DFT results

[r²SCAN-L] RuAg [#156], in the RuIr lattice: density of states within about 0.2 eV of the Fermi level = 0.971 states/eV per atom